Simulation summary

| Formula | Symmetry | Case | Theory | Remark | Result |
|---|---|---|---|---|---|
| orthorhombic MoPd$_2$Ge$_3$ | Pmc2$_1$, orthorhombic | (010) slab, 9.3 Å thick film | PBEsol | - | specific surface energy 2.36 J m-2 |
| La2PtAuZn4 | Amm2 | neutral Pt-on-La antisite (next to 3 Au and 10 Zn), 32-atom cell, from the pure elements | HSE06 | doubtful: it includes the strain energy of another functional's geometry | E$_{form}$ 1.58 eV |
| rhombohedral Y$_8$As$_3$PS$_3$ | R-3m, rhombohedral | - | r2SCAN | - | DOS near E$_F$ (about ±0.4 eV) 0.353 states/eV per atom |
| orthorhombic ScCoP | Pnma, orthorhombic | neutral H in an interstitial position ($\mathrm{H_{i}}$), supercell of 24 atoms | r2SCAN | - | DOS near E$_F$ (about ±0.4 eV) 0.614 states/eV per atom |
| HfTiNiSi2 | I-4m2 | - | PBEsol | - | average volume per atom 15.0 Å³/atom |
| MoPt | P4/mmm | - | HSE06 | - | DOS near E$_F$ (about ±0.2 eV) 0.613 states/eV per atom; ⟨v$_F$⟩ 5.470 10⁵ m/s |
| hexagonal CaCu$_2$Al | P6$_3$/mmc, hexagonal | - | r2SCAN+D3(BJ)-ATM | - | ΔH$_f$ -0.26 eV per atom |
| tetragonal W$_8$Sn | I4/mmm, tetragonal | - | PBEsol | - | DOS near E$_F$ (about ±0.4 eV) 0.421 states/eV per atom |